First-principles data

Q: What does r2SCAN+rVV10 give for one W atom on free-standing graphene with a 555-777 divacancy (saddle-point geometry for through-sheet diffusion)?
A: The distance from the sheet's mid-plane is 0.02 Å, the Bader charge of W is 1.79 e, the Hirshfeld moment of W is 1.05 μB, the net spin moment is 2 μB, the shortest W-C distance is 1.94 Å and the deformation energy of the sheet is 9.25 eV.

Task: estimate the r2SCAN+rVV10 result for one Sc atom on free-standing pristine monolayer h-BN (at the transition state for passing through).
Answer: distance from the sheet's mid-plane 0.09 Å, Bader charge of Sc 1.74 e, Hirshfeld moment of Sc 0.05 μB, net spin moment 1 μB, shortest Sc-N distance 1.97 Å and shortest Sc-B distance 2.14 Å

Q: What does r2SCAN+rVV10 give for Pb (single atom) / free-standing pristine 1L InSe (saddle-point geometry for through-sheet diffusion)?
A: The distance from the sheet's mid-plane is 0.45 Å, the Bader charge of Pb is 0.31 e, the Hirshfeld moment of Pb is 0.00 μB, the net spin moment is 0 μB, the shortest Pb-In distance is 2.73 Å and the shortest Pb-Se distance is 2.78 Å.

Q: What does r2SCAN+rVV10 give for single Co atom on freestanding 1H-phase MoSe2 monolayer with two Se vacancies on opposite faces at nearest sites (where the adatom comes to rest) (remark: this method missed its lab check)?
A: The distance from the sheet's mid-plane is 1.87 Å.

Task: estimate the r2SCAN+rVV10 result for Ir adatom on freestanding h-BN monolayer with a B vacancy, biaxially stretched by 6% (where the adatom comes to rest) (remark: this method missed its lab check).
Answer: distance from the sheet's mid-plane 0.73 Å

Task: estimate the r2SCAN+rVV10 result for single Na atom on freestanding pristine monolayer 1T-TiS2 (where the adatom comes to rest) (remark: this method missed its lab check).
Answer: distance from the sheet's mid-plane 3.30 Å

Q: What does r2SCAN+rVV10 give for one V atom on free-standing monolayer 1H-MoS2 with two neighbouring empty S columns (at its deepest site)?
A: The distance from the sheet's mid-plane is 1.67 Å, the Bader charge of V is 1.04 e, the Hirshfeld moment of V is 0.09 μB, the net spin moment is 1 μB, the shortest V-S distance is 2.29 Å and the shortest V-Mo distance is 2.31 Å.

Task: estimate the r2SCAN+rVV10 result for one Sn atom on free-standing monolayer 1H-MoS2 with one Mo vacancy (at its deepest site).
Answer: distance from the sheet's mid-plane 0.00 Å, Bader charge of Sn 1.61 e, shortest Sn-S distance 2.51 Å and shortest Sn-Mo distance 3.25 Å